## hexagonal WSi2 [P6222], Li substituting for W, 1 in 9
HSE06 hybrid DFT results
calculated energy gap between occupied and unoccupied states: 0.000 eV

## TaRu3Al2(110) [P4/mmm, tetragonal], 8.7 Å thin film
HISS+SOC results
vacuum work function: 4.6 eV

## MoNi2 [Cmcm], (001) surface, 10.4 Å film
GGA-PBEsol results
surface energy σ: 2.6 J/m²

## InNiO3 [R3c]
SCAN results
calculated band gap: 0.0 eV

## CsCrSe2 [R3m]
HSE06 hybrid DFT results
calculated band gap: 1.7 eV

## AsP3 [R3, rhombohedral]
r2SCAN meta-GGA results
incompressibility: 44 GPa

## Ni3ZnAl2 [P4/mmm]
GGA-PBEsol results
average DOS within approximately ±0.4 eV of the Fermi level: 0.500 states/eV per atom

## La2Ta4SiGe3C2 [I4mm, tetragonal]
PET-MAD-S 1.6 (machine-learned potential) results
shear modulus (VRH average): 83.98 GPa
Young's modulus (Voigt–Reuss–Hill average): 209.2 GPa
highest phonon frequency at q = 0 for the cell used in the calculation: 731.9 cm-1
mixing enthalpy with respect to P4/mmm LaTa2Si2C and P4/mmm LaTa2Ge2C: -1.559 meV atom⁻¹
Poisson's ratio (Voigt–Reuss–Hill average): 0.245
polycrystalline longitudinal sound velocity: 5.017 km/s

## Sc2InGaO6 [R-3, rhombohedral]
AM05 results
shear modulus (VRH average): 65.40 GPa
Young's modulus (Voigt–Reuss–Hill average): 169.5 GPa
C11: 274.5 GPa
C12: 124.3 GPa
C13: 71.36 GPa
C33: 195.4 GPa

## Sc3CoAu2 [P4/mmm, tetragonal], Zn incorporated on the Au sublattice, 5.56% Zn-doped
HSE06 hybrid DFT results
remark: doubtful
net magnetic moment of the simulation cell (spin only): 4.472 μB

## ZrTiPdIn [P4mm], (110) surface, 8.5 Å film
r2SCAN meta-GGA results
mean nearest-neighbour (NN) spacing: 2.756 angstrom
film thickness measured between the outermost atomic centers: 6.857 angstrom
closest atom–atom distance: 2.547 angstrom

## GeSe2 [I-42d], Nb substituting for Ge, 1 in 10
GGA-PBEsol results
calculated energy gap between occupied and unoccupied states: 0.117 eV

## IrNi4, (100) film, about 8 Å thick ({310} on the underlying cubic axes)
GGA-PBEsol results
a-axis lattice constant: 3.539 angstrom
unit-cell edge length b: 5.609 angstrom
mean nearest-neighbour (NN) spacing: 2.421 angstrom
thickness excluding van der Waals radii: 7.511 angstrom

## IrPt4Pd3 [C2/m, monoclinic], neutral Pd vacancy (next to 4 Pd and 8 Pt), 32-atom cell, μi = μi(pure element)
mBEEF results
remark: doubtful: it includes the strain energy of another functional's geometry
formation energy: 1.1 eV

## La2Cu6P3(10-10) [P-62m, hexagonal], 18.5 Å thin film
BEEF-vdW results
vacuum work function: 3.2 eV

## MgAu6Ge [P4/mmm, tetragonal], Sn incorporated on the Ge sublattice, substituted fraction x = 1/4
r2SCAN+SOC results
substitution energy E_sub: -0.6 eV

## Li3PS4 [Pmn21, orthorhombic], neutral P on the S site (site 1 of 3), supercell size: 32 atoms
PBE0 results
remark: doubtful
calculated largest gap near EF: 2.404 eV

## H4MnPO5F [P-1, triclinic], neutral H vacancy (site 2 of 4), supercell size: 24 atoms
r2SCAN meta-GGA results
calculated largest gap near EF: 1.298 eV
calculated energy gap between occupied and unoccupied states: 0.762 eV

## AgInSn [R3m]
HSE06 hybrid DFT results
calculated band gap: 0.0 eV

## Ba2Mg4Sn3Sb [P-4m2, tetragonal], neutral Sb on the Mg site (site 1 of 3), 40-atom cell, μi = μi(pure element)
GGA-PBEsol results
remark: doubtful
formation energy: 0.9 eV

## Rh7Pd [Fm-3m, cubic], Cd incorporated on the Pd sublattice, substituted fraction x = 1/4
r2SCAN meta-GGA results
substitution energy E_sub: 0.1 eV

## ordered AlP0.5As0.5 [C222, orthorhombic]
r2SCAN meta-GGA results
a-axis lattice constant: 5.577 angstrom
unit-cell edge length b: 16.72 angstrom
length of lattice vector c: 5.576 angstrom

## Cr3N2(0001) [R-3c, rhombohedral], 7.1 Å thin film
r2SCAN meta-GGA results
surface energy σ: 2.2 J/m²

## Mg12PdIn3 [P4/mmm, tetragonal], Ca incorporated on the Mg sublattice (site 1 of 5), 8.33% Ca-doped
LAK results
average DOS within approximately ±0.4 eV of the Fermi level: 0.392 states/eV per atom